DFT results

reaction Ru(cymene)(tmm)* → Ru(cyclo[C(CH(CH3)2)CHCHC(CH2)CHCH])(tmm)* + H* on Ru(0001) precovered with 7.5 CO per nm², 1.59 nm² cell, cymene: p-cymene, tmm: trimethylenemethane | harmonic transition-state theory on optB88-vdW//rev-vdW-DF2 (remark: the same calculation in rev-vdW-DF2 missed its lab check on clean surfaces' barriers; any barrier to entering the layer is left out; may be too fast, as any rise to the separated fragments isn't counted) | log10 of the reaction probability per collision from the gas (300 °C, if the layer doesn't block it): 0.0